[r²SCAN+rVV10] beta-eucryptite (LiAlSiO4) (space group P6_422): formation energy = -3.04 eV atom⁻¹; vs experiment: LiAlSiO4 (β-eucryptite): formation enthalpy -2115 kJ/mol (298 K)